beta-Cs2SO4 by DFT (r2SCAN) => effective electron mass in the a direction 0.43 m_0, electron effective mass along c 0.44 m_0, electron mass parallel to the b-axis 0.45 m_0